Computed values

Within rigid-ion Morse (force field), tetragonal Mg₄ZnO₅ (I4/m) ((001) in-plane biaxial strain of -1%) is found to have an atomic volume of 9.3 Å³ per atom. Within DFT-LDA, trigonal Ge₂Sc₂Te₅ (P3̄m1) is found to have an atomic volume of 27.1 Å³ per atom. cubic perovskite SrHfO₃ was studied in MACE-MPA-0 (machine-learned potential), where its atomic volume equals 14.2 Å³ per atom. trigonal InGaN₂ (P3m1) (+1% strain applied along the [0001] axis) was studied in GGA-PBEsol, where its atomic volume equals 13.4 Å³ per atom.